## K$_2$RuO$_4$ (100) [No. 62]
r2SCAN results
remark: perhaps lowered by a distortion
surface energy: 0.31 J m⁻²

## rock-salt InP (311) [No. 225]
r2SCAN results
remark: perhaps lowered by a distortion
surface energy: 0.51 J m⁻²
experimental value: InP (F-43m): surface energy = 0.86 J/m² (single crystal, (110) face, indentation bend fracture)

## Ta$_4$C$_3$ (10$\bar{1}$1) [No. 160]
r2SCAN results
surface energy: 2.70 J m⁻²

## HfNb$_2$Mo (110) [No. 71]
r2SCAN results
surface energy: 2.49 J m⁻²

## Ta5Au [Cmmm], (151) surface
PBEsol results
surface energy: 2.64 J m⁻²

## Fe$_{13}$Ge$_2$ (11$\bar{2}$) [No. 2]
r2SCAN results
surface energy: 2.15 J m⁻²

## zinc-blende CdS (100) [No. 216]
r2SCAN+rVV10 results
surface energy: 0.74 J m⁻²

## Zn$_5$Te$_4$S (010) [No. 44]
r2SCAN+rVV10 results
surface energy: 0.43 J m⁻²

## La$_3$Au$_9$In$_2$ (001) [No. 71]
r2SCAN results
surface energy: 0.92 J m⁻²

## Ba3PdBi2 [Pnma], (201) surface
r2SCAN+rVV10 results
remark: may be polar
surface energy: 0.64 J m⁻²

## Tl$_{24}$Hg$_7$BeBr$_{40}$ (100) [No. 119]
r2SCAN results
remark: perhaps lowered by a distortion
surface energy: 0.13 J m⁻²

## Fe$_8$Al (001) [No. 139]
r2SCAN results
surface energy: 2.27 J m⁻²